{"compound": "BiIn₂SbTe₆", "space_group": "Pm", "method": "r2SCAN+D3(BJ)", "formation enthalpy [eV atom⁻¹]": -0.29}
{"compound": "ordered Cd₀.₂Hg₀.₄Zn₀.₄Se", "space_group": "R3m", "method": "r2SCAN", "formation enthalpy [eV atom⁻¹]": -0.56}
{"compound": "K4BrCl3", "space_group": "Imm2", "method": "MS0", "formation enthalpy [eV atom⁻¹]": -2.03}
{"compound": "Hg3Te2Cl2", "space_group": "I213", "method": "MS1", "formation enthalpy [eV atom⁻¹]": -0.46}
{"compound": "SrAl2O4", "space_group": "Fd-3m", "method": "LDA", "remark": "doubtful: it includes the strain energy of another functional's geometry", "formation enthalpy [eV atom⁻¹]": -3.16, "measured": "SrAl2O4 (α, P21): formation enthalpy -2338.9 kJ/mol (298 K)"}
{"compound": "Co3Ir3Ni2Si4", "space_group": "I-42m", "method": "LDA", "formation enthalpy [eV atom⁻¹]": -0.39}
{"compound": "AgSbSn", "space_group": "Pmc2₁", "method": "r2SCAN", "formation enthalpy [eV atom⁻¹]": 0.13}
{"compound": "Zn₆S₃Se₂Te", "space_group": "P4̄m2", "method": "BEEF-vdW", "formation enthalpy [eV atom⁻¹]": -0.73}
{"compound": "Ag₂CdGeSeSTe₂", "space_group": "Cm", "method": "rev-vdW-DF2", "formation enthalpy [eV atom⁻¹]": -0.24}
{"compound": "FeCo₂Zn", "space_group": "Fm3̄m", "method": "RPA@PBEsol", "remark": "doubtful: it includes the strain energy of another functional's geometry", "formation enthalpy [eV atom⁻¹]": -0.07}
{"compound": "LiRhF₆", "space_group": "R3̄", "method": "BLYP", "remark": "doubtful: it includes the strain energy of another functional's geometry", "formation enthalpy [eV atom⁻¹]": -1.92}
{"compound": "Ru₂CoAl₃", "space_group": "P4/mmm", "method": "HSE06", "formation enthalpy [eV atom⁻¹]": -0.70}